crystal, system, functional, shortest bond of Sc (at its best place at the wall) [Å], Bader charge of Sc (at its best place at the wall) [e], shortest bond of Sc (in its preferred domain) [Å], Bader charge of Sc (in its preferred domain) [e]
Sc_Al at the 180° (21-30) domain wall in wurtzite AlN, "kinked IDB*, kink spacing 2½ cells, migrating by kink motion, charge state 0, one defect per 123 Å² of wall", r²SCAN+rVV10, 2.03, 1.89, 2.04, 1.88